Simulation summary

According to HSE06, Ba2PbGeO6 in P4/mmm has a calculated electronic band gap of 0.00 eV.

According to HSE06@PBE, Cs2TlGaI3F3 in R3m has a calculated electronic band gap of 1.92 eV.

At the GW (G0W0@PBEsol) level, Al3PAs2 in P3m1 ((0001) biaxial strain, ε = +0.5%) shows a calculated electronic band gap of 2.00 eV.

At the HSE06 level, Ba3Zr2TiO9 in P4/mmm (-0.5% uniaxial strain along [110]) shows a calculated electronic band gap of 3.27 eV.